First-principles data

Ir5Ni (space group P4/mmm), on the lattice of Ir5Pt by GAM => DOS near E_F (about ±0.2 eV) 1.376 states/eV per atom
monoclinic MnIrO4 (space group P2/m) by r²SCAN+rVV10 (remark: doubtful) => DOS near E_F (about ±0.2 eV) 0.328 states/eV per atom, spin polarization near E_F 77.56 %, maximum site-projected spin moment 2.832 Bohr magnetons